First-principles data

* Al5ScLu4 (space group P4/mmm, No. 123): PET-OMat-S (machine-learned potential) cell volume per atom 21.3 Å3/atom